First-principles data

1. N-doped tetragonal (P42/nmc) ZrO2 with N on 3.12% of anion sites and charge-compensating O vacancies on 1.56% of O sites, epitaxially constrained to the polar phase's -2% biaxially strained (111) plane, in its own most stable orientation, Zr32O61N2 cell: r2SCAN+rVV10 mean q_B(Zr) 2.68 e, mean q_B(O) -1.35 e, mean q_B(N) -1.73 e
2. monoclinic (P21/c) ZrO2, clamped to the polar phase's (011) plane at -1% biaxial strain, in its own lowest orientation: r2SCAN+rVV10 mean q_B(Zr) 2.69 e, mean q_B(O) -1.34 e
3. t-phase (P42/nmc) HfO2 with Zr dopants on 75% of cation sites filling adjacent cation planes in turn, planes normal to c in the polar phase, no external stress, supercell composition Zr24Hf8O64: r2SCAN+rVV10 mean q_B(Zr) 2.70 e, mean q_B(Hf) 2.74 e, mean q_B(O) -1.35 e
4. 50% Zr-substituted polar orthorhombic HfO2 (Pca21) with layer-by-layer dopant filling of adjacent cation planes normal to a, no external stress, supercell composition Hf16Zr16O64: r2SCAN+rVV10 mean q_B(Zr) 2.69 e, mean q_B(Hf) 2.73 e, mean q_B(O) -1.36 e